Computed values

Q: What does r2SCAN+rVV10 give for a normal Si–Si bond in the vicinity of the Si(001)-SiO₂ interface (model no. 3) (1.6 Å into the Si from interface 1, total charge 0, reaction: Si-Si + HCl → Si-Cl + H-Si) (remark: one path at one site in one model; not checked against measurements)?
A: The energy of the initial state relative to the neutral site alone and HCl in the gas is 0.22 eV and the energy of the final state relative to the neutral site alone and HCl in the gas is 0.70 eV.

Task: estimate the DFT-HSE06 result for a normal Al–O bond near the Al₂O₃/In₀.₅Ga₀.₅As interface on the As-terminated (001) face (1.0 Å into the amorphous Al2O3 from interface 1, the upper As-terminated (001) face of In0.5Ga0.5As against Al2O3, total charge 0, reaction: Al-O + HCl → Al-Cl + H-O) (remark: one path at one site in one model; the bonds that change differ from those named; an end point may not be fully relaxed; the path dips below its start; not checked against measurements).
Answer: energy of the initial state relative to the neutral site alone and HCl in the gas 0.77 eV